Calculated properties

According to HSE06 on r2SCAN geometries, InGaZnO₄ (space group R3m) doped with 1.4×10²¹ cm⁻³ Mn on 11.1% of the Ga sites (Ga and Zn on separate crystal planes, periodically arranged neutral dopants, cell fixed to the undoped r2SCAN one, spin-orbit interaction omitted) (remark: not checked against measurements; other states lie between the host-like edges) has a calculated change in Eg with doping (host-like valence edge to host-like conduction edge) of 0.079 eV and a calculated minimum filled-to-empty band gap E_gap of the doped material across the Brillouin-zone sampling points of 3.014 eV.
According to HSE06 on r2SCAN geometries, bulk AlP (F-43m) in which 3.12% of the phosphorus sites are occupied by sulfur (impurity density 7.6×10²⁰ cm⁻³) (neutral dopants in a periodic supercell, undoped r2SCAN lattice parameters, without SOC) (remark: this method missed its lab check) has a calculated change in Eg with doping (host-like valence edge to host-like conduction edge) of -0.006 eV.